Calculated properties

With PBE0-D3(BJ), we obtain for the gas-phase reaction SbCl2(NEt2) → SbCl2 + NEt2 a Sb-N bond distance to the departing ligand in the reactant complex of 1.974 Å, a total Mayer-Wiberg bond order to the leaving ligand of 0.96, a relaxed force constant of the breaking bond of 339 N/m, a Bader charge of the leaving ligand in the reactant of -0.45 e and a vertical bond dissociation energy, electronic energy only of 256 kJ mol⁻¹.